Computed values

Calculations on an O vacancy near the interface of SiO2 on Si3N4 (5.1 Å into the amorphous SiO2 from interface 1, at a site bonded to 2 Si) with HSE06 (remark: one site in one model; a metastable level; includes a wider rearrangement of the stack; not converged with the cell's size; this method missed its lab check) yield an ε(+2/+1) − E<sub>VBM</sub>, a-Si<sub>3</sub>N<sub>4</sub> of 1.03 eV, a (+2/+1) charge transition level below the CBM of amorphous Si<sub>3</sub>N<sub>4</sub> of 3.42 eV, an ε(+2/+1) − E<sub>VBM</sub>, a-SiO<sub>2</sub> of 3.42 eV and a (+2/+1) charge transition level below the CBM of amorphous SiO<sub>2</sub> of 4.06 eV.